{"compound": "double perovskite Sr2CoTeO6", "method": "HSE06, on the structure from r²SCAN+U, of the electrons alone, at long wavelengths", "optical anisotropy Δn": 0.007, "refractive index n": 1.945}
{"compound": "Na3B3As2O9", "space_group": "P21/c, No. 14", "method": "r²SCANh, of the electrons alone, at long wavelengths", "optical anisotropy Δn": 0.215, "refractive index n": 1.693}
{"compound": "BiO2", "space_group": "C2/c", "method": "r²SCANh, of the electrons alone, at long wavelengths", "optical anisotropy Δn": 0.152, "refractive index n": 2.391}
{"compound": "AgCdAlTe3", "space_group": "Cc, No. 9", "method": "r²SCANh, of the electrons alone, at long wavelengths", "optical anisotropy Δn": 0.029, "refractive index n": 2.681}
{"compound": "BaPr3Ni2O8", "space_group": "Amm2, No. 38", "method": "PBEsol+U, on the structure from r²SCAN+U, of the electrons alone, at long wavelengths", "optical anisotropy Δn": 1.239, "refractive index n": 3.209}
{"compound": "Mn2FeCr3O8", "space_group": "R-3m", "method": "HSE06, on the structure from r²SCAN+U, of the electrons alone, at long wavelengths", "optical anisotropy Δn": 0.022, "refractive index n": 2.159}
{"compound": "KCaBO3", "space_group": "C2/c", "method": "r²SCAN0, of the electrons alone, at long wavelengths", "optical anisotropy Δn": 0.052, "refractive index n": 1.607}
{"compound": "TlBH4", "space_group": "P42/nmc", "method": "r²SCAN0, of the electrons alone, at long wavelengths", "optical anisotropy Δn": 0.003, "refractive index n": 1.811}
{"compound": "chalcopyrite-type LiPN2", "method": "r²SCANh, of the electrons alone, at long wavelengths", "optical anisotropy Δn": 0.042, "refractive index n": 1.972}
{"compound": "zinc-blende BeTe", "method": "r²SCAN, of the electrons alone, at long wavelengths", "optical anisotropy Δn": 0.000, "refractive index n": 2.623, "experiment": "refractive index 2.65 (at 589 nm)"}
{"compound": "perovskite MnVO3", "method": "HSE06, on the structure from r²SCAN+U, of the electrons alone, at long wavelengths", "optical anisotropy Δn": 0.241, "refractive index n": 2.587}
{"compound": "La3In5O12", "space_group": "Ia-3d, No. 230", "method": "r²SCANh, of the electrons alone, at long wavelengths", "optical anisotropy Δn": 0.000, "refractive index n": 1.997}
{"compound": "ErGaO3", "space_group": "P63cm", "method": "r²SCANh, of the electrons alone, at long wavelengths", "optical anisotropy Δn": 0.005, "refractive index n": 1.930}
{"compound": "Cd4BeTe5", "space_group": "I-4", "method": "B3LYP, of the electrons alone, at long wavelengths", "optical anisotropy Δn": 0.008, "refractive index n": 2.700}
{"compound": "Ga3O3(PO4)", "space_group": "R3m, No. 160", "method": "r²SCANh, of the electrons alone, at long wavelengths", "optical anisotropy Δn": 0.013, "refractive index n": 1.761}
{"compound": "Er3GaS6", "space_group": "Cmc21, No. 36", "method": "r²SCAN, of the electrons alone, at long wavelengths", "optical anisotropy Δn": 0.059, "refractive index n": 2.454}
{"compound": "Sr12Al14O33", "space_group": "I-4, No. 82", "method": "r²SCAN0, of the electrons alone, at long wavelengths", "optical anisotropy Δn": 0.009, "refractive index n": 1.591}
{"compound": "Ca2Sb2O7", "space_group": "Imma", "method": "r²SCAN, of the electrons alone, at long wavelengths", "optical anisotropy Δn": 0.019, "refractive index n": 1.913}
{"compound": "FeTiO3", "space_group": "Cc, No. 9", "method": "HSE06, on the structure from r²SCAN+U, of the electrons alone, at long wavelengths", "optical anisotropy Δn": 0.197, "refractive index n": 2.359, "experiment": "FeTiO3 (ilmenite, R-3): refractive index 2.7 (at 589 nm, in the basal plane)"}
{"compound": "MgZn3Se4", "space_group": "I-42m, No. 121", "method": "r²SCANh, of the electrons alone, at long wavelengths", "optical anisotropy Δn": 0.001, "refractive index n": 2.342}
{"compound": "InAsS3", "space_group": "Cmc21", "method": "HSEsol, of the electrons alone, at long wavelengths", "optical anisotropy Δn": 0.955, "refractive index n": 2.894}
{"compound": "CuPt2S4", "space_group": "P2/m, No. 10", "method": "r²SCAN, of the electrons alone, at long wavelengths", "optical anisotropy Δn": 1.153, "refractive index n": 4.125}
{"compound": "tetragonal BaO2", "space_group": "I4/mmm, No. 139", "method": "r²SCAN, of the electrons alone, at long wavelengths", "optical anisotropy Δn": 0.070, "refractive index n": 1.832, "experiment": "refractive index 1.775 (at 589 nm, middle principal value)"}
{"compound": "anatase (TiO2)", "method": "r²SCAN, of the electrons alone, at long wavelengths", "optical anisotropy Δn": 0.089, "refractive index n": 2.452, "experiment": "size of the birefringence 0.073 (anatase, at 589 nm), refractive index 2.55 (anatase, powder)"}